V_O + 2H defect close to the Al₂O₃/Al₀.₂₅Ga₀.₇₅N(0001) interface, depth 0.8 Å in a-Al₂O₃ from interface 1 with the Ga face (0001) of Al₀.₂₅Ga₀.₇₅N
functional: HISS
remark: one site in one model; not checked against measurements
binding energy (positive if bound) relative to 2 free H atoms (charge 0 before and after): 4.82 eV
binding energy (positive if bound) relative to 2 free H atoms (Fermi level at the CBM of Al0.25Ga0.75N): 4.82 eV